| Formula | Symmetry | Method | Result |
|---|---|---|---|
| Pu2 Se6 Tl3 Y1 | C2/m, no. 12 | r²SCAN+rVV10 | largest local spin moment inside an integration sphere 4.82 Bohr magnetons |
| Gd1 O1 Si1 | R-3m, no. 166 | r²SCAN | largest local spin moment inside an integration sphere 6.84 Bohr magnetons |
| Si2 Sr1 Y1 | Amm2, no. 38 | r²SCAN | largest local spin moment inside an integration sphere 0.12 Bohr magnetons |
| Sr2MnRh4As3 | P-4m2 | r²SCAN | largest local spin moment inside an integration sphere 3.75 Bohr magnetons |
| Br6 Tc1 Tl1 | C2/m, no. 12 | r²SCAN+rVV10 | largest local spin moment inside an integration sphere 1.83 Bohr magnetons |
| Mg1 Np1 O6 Sr2 | P2<sub>1</sub>/c, no. 14 | r²SCAN+U | largest local spin moment inside an integration sphere 1.04 Bohr magnetons; mean spin splitting ⟨ΔE<sub>s</sub>⟩ of the filled bands (topmost 1 eV) 0.013 eV; average spin splitting within 1 eV above the conduction band minimum 0.004 eV; energy of the lowest competing magnetic order relative to the lowest altermagnetic order -0.1 meV per magnetic atom |
| Co1 O8 Sb1 Sr4 | Cmmm, no. 65 | r²SCAN+U | largest local spin moment inside an integration sphere 2.99 Bohr magnetons |
| Cu1 Mn1 Pt2 | P4/mmm, no. 123 | r²SCAN | largest local spin moment inside an integration sphere 4.03 Bohr magnetons |
| La5Ir2O12 | C2/m | r²SCAN | largest local spin moment inside an integration sphere 0.60 Bohr magnetons |
| Fe1 Te3 Ti1 | P2<sub>1</sub>/m, no. 11 | r²SCAN+rVV10 | largest local spin moment inside an integration sphere 3.08 Bohr magnetons |
| Y3Mg2VS8 | R-3m | r²SCAN | largest local spin moment inside an integration sphere 1.79 Bohr magnetons |
| Co2 Hf2 In1 Ir2 Zn1 | P-4m2, no. 115 | r²SCAN | largest local spin moment inside an integration sphere 1.40 Bohr magnetons; energy of the lowest competing magnetic order relative to the lowest altermagnetic order -1.7 meV per magnetic atom |